## α-cristobalite SiO2(101) with 4.9 single silanols per nm², band of the antisymmetric deformation of CH3 bonded to C (mixed with the scissor of CH2 bonded to C and N; 4 modes per cell) at the reacting site after the step O-SiMe3* + SiH2(NEt2)2 → O-SiH2(NEt2)* + SiMe3(NEt2) (earlier: SiMe3(NMe2) binds at O-H and loses NMe2 as HNMe2), 1.6 nm² cell
rev-vdW-DF2 results
remark: not checked against measurements; the product may have lower forms
I_IR per cell (E ⊥ surface): 5.2 km/mol